First-principles data

We ran PET-OMAD-S (machine-learned potential) on BaAgSi (space group P63/mmc) and found that its elastic constant C$_{44}$ is 20.10 GPa, its VRH Poisson's ratio is 0.325, its polycrystalline longitudinal sound velocity is 3.625 km s⁻¹, its transverse wave speed c$_{T}$ in a polycrystalline solid is 1.846 km s⁻¹ and its Debye temperature (elastic) is 205.4 K. We ran MVS on Lu substituting for In (site 1 of 3) in Pt3In2 (space group P63/mmc) (1 in 16) and found that its DOS within ~0.4 eV of E$_{F}$ is 0.203 states/eV per atom. We ran DFT (PBEsol) on $\mathrm{Bi_{Te}}$ (next to 3 Cd and 1 Zn) in CdZn$_{4}$Se$_{2}$Te$_{3}$ (space group Cm) (1-in-9 replacement) (remark: doubtful: the moment doesn't fit the electron count, so bands are partly filled on this k-mesh) and found that its net magnetic moment of the simulation cell (spin only) is 0.557 Bohr magnetons and its maximum spin magnetic moment on a single atom is 0.104 Bohr magnetons. When Ba2Pd3AgSb4 (space group P-4m2) is calculated with r2SCAN+SOC, the DOS within ~0.4 eV of E$_{F}$ is 0.436 states/eV per atom. When PbSnS$_{2}$(0 1 0) (space group C2/m) (4.1 Å thick film) is calculated with HSE06 hybrid DFT, the theoretical minimum direct band gap is 2.285 eV. We ran HSE06+D3(BJ) on a sheet of Th2S2SeH2 (space group R-3m) (2 layers) and found that its average electron effective mass is 0.51 m0. We ran HSE06 hybrid DFT on the (001) surface of Ti6CN2 (space group P42/mnm) (18.2 Å film) and found that its theoretical bandgap energy is 0.00 eV. We ran PET-OMat-S (machine-learned potential) on $\mathrm{La_{Ba}}$ (14-fold site) in Ba$_{3}$Ga$_{2}$Al$_{3}$ (space group P6$_{3}$/mmc) (1-in-12 replacement) and found that its energy of substitution is -0.50 eV. We ran HSE06 hybrid DFT on TiCrC(11-20) (space group R3m) (8.9 Å thick film) (remark: doubtful: it includes the strain energy of another functional's geometry) and found that its E$_{surf}$ is 2.81 J/m^2. When $\mathrm{Se_{Br}}$ (site 2 of 3) in CuFeBr$_{3}$I (space group P1) (1-in-12 replacement) is calculated with DFT (PBEsol) (remark: doubtful), the net magnetic moment of the simulation cell (spin only) is 1 Bohr magnetons. We ran r2SCAN+SOC on $\mathrm{V_{Zn}}^{×}$ in BaAuZn$_{2}$Ge (space group I4mm) (25-atom supercell) and found that its DOS within ~0.4 eV of E$_{F}$ is 0.345 states/eV per atom. We ran HSE06 hybrid DFT on $\mathrm{V_{Pb}}^{×}$ (site 1 of 4) in Pb$_{7}$SnS$_{8}$ (space group P4/mmm) (32 atoms per supercell, pure elements as reference) (remark: doubtful: a reported test of magnetic order or of stability may not show what is said of it) and found that its defect formation energy is 2.60 eV. We ran DFT-LDA on $\mathrm{Sb_{Se}}$ (next to 4 Zn) in HgZn$_{3}$Se$_{2}$Te$_{2}$ (space group P3m1) (1-in-8 replacement) (remark: doubtful: it includes the strain energy of another functional's geometry) and found that its energy of substitution is 1.88 eV. We ran DFT-LDA on Ta$_{5}$NbW$_{6}$(0 0 1) (space group Immm) (13.6 Å thick film) and found that its DOS within ~0.2 eV of E$_{F}$ is 0.813 states/eV per atom. We ran rVV10 on a two-dimensional structure of RuSe$_{2}$ (space group C2/m) (layer number N = 1) and found that its heat of formation is -0.19 eV atom⁻¹. We ran r2SCAN+rVV10 on Sc6Zn5Sn (space group Cmmm) and found that its heat of formation is -0.48 eV atom⁻¹. We ran r2SCAN meta-GGA on IrF$_{4}$(1 0 0) (space group Fdd2) (9.4 Å thick film) and found that its EA is 7.06 eV. When In4AlN5 (space group I-4m2) is calculated with PBEsol+D3(BJ) (remark: doubtful: the gap is so narrow that the bands may be crossed or inverted), the theoretical minimum direct band gap is 0.075 eV. When $\mathrm{Cu_{Co}}$ in BaCo$_{2}$P$_{4}$ (space group I4/mmm) (1-in-8 replacement) is calculated with OFR2, the DOS within ~0.4 eV of E$_{F}$ is 0.573 states/eV per atom. When Ti2SbTe2 (space group R-3m) is calculated with TM, the DOS within ~0.4 eV of E$_{F}$ is 0.750 states/eV per atom. We ran r2SCAN+rVV10 on $\mathrm{Li_{Ti}}$ in 1T-TiS$_{2}$ (1-in-9 replacement) and found that its theoretical widest band gap in the vicinity of the Fermi level is 0.268 eV and its theoretical energy of the lowest unoccupied state relative to the highest occupied state is 0.000 eV. In the lab, undoped TiS2 (P-3m1) shows a band gap of 0.2 eV (approximate, degenerate semiconductor). We ran r2SCAN meta-GGA on Mg$_{8}$PdAu$_{2}$ (space group Immm) and found that its cell length a is 4.475 Å, its b lattice parameter is 7.481 Å and its cell length c is 12.53 Å. We ran PET-OMat-S (machine-learned potential) on $\mathrm{Ta_{V}}$ in Mg$_{2}$VNi$_{9}$ (space group P4/mmm) (1-in-4 replacement) and found that its energy of substitution is -0.46 eV. We ran r2SCAN+D3(BJ) on YTa$_{7}$Se$_{4}$ (space group Imm2) (far configuration) and found that its minimum distance between the two yttrium atoms is 4.874 Å.